Simulation summary

formula, functional, result
Fddd TiSi2(111) on Fm-3m TaN(100), r2SCAN+rVV10, work of separation (WoS) 1.82 J/m²; d_min (film–substrate) 2.03 Å; contact potential difference V_CPD 1.50 eV
cubic CaSe(100)/cubic ZnFe₂O₄(100), r2SCAN+rVV10, work of separation (WoS) 1.47 J/m²; d_min (film–substrate) 2.15 Å; interfacial dipole shift -1.87 eV